Formula; Symmetry; Method; Mean atomic volume [Å3/atom]
LiAg₆Al; P4/mmm; PBEsol; 16